Calculated properties

According to HISS, a (010)-oriented V2CuGa surface (P2_1/m) (9.4 Å slab) (remark: doubtful: it includes the strain energy of another functional's geometry) has a surface energy per unit area of 2.10 J m-2. According to r2SCAN, the (010) surface of Y2ScAu (Imm2) (12.7 Å film) has a surface energy per unit area of 1.04 J m-2. According to rVV10, a (101)-oriented L10 NbIr surface (4.6 Å slab) (remark: doubtful: it includes the strain energy of another functional's geometry) has a surface energy per unit area of 2.31 J m-2. At the r2SCAN level, a (110)-oriented TiPtCuAl surface (F-43m) (4.3 Å slab) shows a surface energy per unit area of 1.80 J m-2. According to PET-OMat-S (machine-learned potential), a (110)-oriented Y5ScCu4 surface (P4/mmm) (9.7 Å slab) has a surface energy per unit area of 0.86 J m-2. At the PET-OMat-S (machine-learned potential) level, the (100) surface of MgMnP (P4/nmm) (5.6 Å film) shows a surface energy per unit area of 1.21 J m-2. In experiments on Cu0.2Au0.8 (alloy), the mean surface energy is 1.14 J/m² (1123 K). At the MACE-MPA-0 (machine-learned potential) level, a (101)-oriented Au4Cu surface (I4/mmm) (8.5 Å slab) shows a surface energy per unit area of 0.95 J m-2. At the HSE06 level, a (100)-oriented CuZrP2 surface (P4/nmm) (5.3 Å slab) (remark: doubtful: it includes the strain energy of another functional's geometry) shows a surface energy per unit area of 1.57 J m-2.